Q: What does r2SCAN give for a neutral Ta vacancy (8-fold site) in Ta5BGe3 [P63/mcm] (36-atom cell)?
A: The avg. 1NN radial relaxation around the defect (+ outward, − inward) is -0.116 Å and the greatest distance moved by any host atom is 0.128 Å.

Task: estimate the PBEsol result for the (110) surface of HfZrMoZn [F-43m] (4.7 Å film).
Answer: work function Φ 4.1 eV

Task: estimate the r2SCAN result for the neutral Si self-interstitial (Si(i)) in Ba5Ga5Si [No. 187] (supercell size: 33 atoms).
Answer: near-Fermi-level density of states (DOS, window half-width ≈ 0.4 eV) 0.408 states/eV per atom

Q: What does r2SCAN give for CuPdAu7 [No. 149]?
A: The ρ is 17.11 g/cm³, the mean NN distance is 2.806 Å, the length of lattice vector a is 4.990 Å, the c lattice constant is 6.968 Å, the Pd–neighbour distance averaged over the 12 closest atoms is 2.848 Å and the Cu–neighbour distance averaged over the 12 closest atoms is 2.841 Å.

Q: What does PBEsol give for the (001) surface of Pd6Al5 [No. 71] (6.4-Å-thick slab)?
A: The work function Φ is 4.8 eV.

Task: estimate the r2SCAN result for Ti2NbCo [No. 123].
Answer: length of lattice vector a 3.006 Å, c lattice constant 6.718 Å, ρ 6.771 g/cm³, mean NN distance 2.645 Å and minimum nearest-neighbour distance 2.576 Å

Task: estimate the HISS result for Cd substituting for Zn in Ba2ZnO2Cl2 [C2/m] (1 in 6).
Answer: calculated width of the largest electronic gap close to EF 6.173 eV and calculated E_LUMO − E_HOMO 6.173 eV

Task: estimate the PBEsol result for Sr3Ca4Zn [No. 123].
Answer: B0 18 GPa

Q: What does AK13 give for a P dopant on a Si site (P(Si)) (site 1 of 5) in ordered Sn0.1Si0.9 [No. 8] (sublattice concentration 1/27)?
A: The calculated width of the largest electronic gap close to EF is 0.907 eV and the calculated E_LUMO − E_HOMO is 0.000 eV.

Task: estimate the LDA result for the (010) surface of Ni3AgSn2Bi [No. 8] (10.4-Å-thick slab).
Answer: work function Φ 4.7 eV

Task: estimate the r2SCAN result for Pt3ZnSb2 [No. 63].
Answer: near-Fermi-level density of states (DOS, window half-width ≈ 0.4 eV) 0.359 states/eV per atom, isotropic shear modulus μ (Hill approximation) 43.27 GPa, isotropic Young's modulus in the Voigt–Reuss–Hill (VRH) scheme 117.5 GPa, VRH Poisson's ratio 0.358, longitudinal acoustic velocity (polycrystalline average) 3.909 km s⁻¹ and polycrystalline transverse sound velocity 1.840 km s⁻¹

Q: What does MS-PBEl give for Li3Al2GaO6 [No. 8]?
A: The volume is 11 Å³ per atom.

Q: What does HISS give for a (001)-oriented film of Nb2Cu (~9 Å thick, outermost Nb replaced by Cr)?
A: The total magnetic moment per atom is 0.8 Bohr magnetons per atom.

Q: What does rVV10 give for a neutral Se monovacancy (V(Se)) (next to 2 Al and 1 P) in AlPSe3 [No. 12] (supercell size: 30 atoms) (remark: doubtful: the moment doesn't fit the electron count, so bands are partly filled on this k-mesh)?
A: The net spin magnetization integrated over the cell is 1 Bohr magnetons and the highest spin magnetic moment among all atomic sites is 0.349 Bohr magnetons.

Q: What does r2SCAN give for the (10-10) surface of Mg2Ge [P-62m] (12.3 Å film)?
A: The surface energy γ is 0.9 J m⁻².

Task: estimate the LDA result for the (110) surface of ordered Ga0.5Al0.5Sb [No. 122] (17.4-Å-thick slab).
Answer: IP 4.8 eV

Q: What does MACE-MPA-0 (machine-learned potential) give for ordered In0.5Al0.5P0.25Sb0.75 [No. 35]?
A: The B0 is 51 GPa.

Q: What does r2SCAN give for a neutral Hf vacancy (8-fold site) in Hf5Ge4 [P63/mcm] (36-atom cell)?
A: The avg. 1NN radial relaxation around the defect (+ outward, − inward) is -0.009 Å and the greatest distance moved by any host atom is 0.164 Å.

Task: estimate the PET-OMAD-S (machine-learned potential) result for ordered Sn0.2Ge0.8S0.4Te0.6 [No. 160].
Answer: stiffness matrix element C44 28.52 GPa, VRH Poisson's ratio 0.282, longitudinal acoustic velocity (polycrystalline average) 3.407 km s⁻¹, polycrystalline transverse sound velocity 1.878 km s⁻¹ and elastic Debye temperature θD 215.1 K

Task: estimate the PET-OMat-S (machine-learned potential) result for a neutral C monovacancy (V(C)) in Ni6In2C [No. 225] (vs. pure elements, 36 atoms/cell).
Answer: defect formation enthalpy ΔHf 0.5 eV

Q: What does PBEsol+DMFT give for Zn substituting for Ga in Fe5Ga [C2/m] (1 in 4)?
A: The max. long-lived d moment (PM state) is 2.222 Bohr magnetons and the max. instantaneous d moment is 2.563 Bohr magnetons.

Q: What does r2SCAN give for DyCuOSe [No. 129] (remark: not the ground state)?
A: The volume is 17 Å³ per atom.

Q: What does HSE06 give for the (100) surface of ordered In0.5Ga0.25Al0.25Te [No. 121] (8.3-Å-thick slab)?
A: The IP is 5.6 eV.

Q: What does r2SCAN+rVV10 give for an As dopant on a Se site (As(Se)) (site 2 of 5) in ordered ZrSnS1.5Se2.5 [No. 156] (sublattice concentration 1/20)?
A: The length of lattice vector a is 3.754 Å, the c lattice constant is 24.23 Å, the mean dopant–neighbour distance over the 3 closest atoms is 2.673 Å and the atomic volume change ΔΩ/Ω0 is -0.444 %.